First-principles data

According to DFT-HSE06, InAl3P2Sb2 in C2 has a conduction-band effective mass of 0.36 m_e.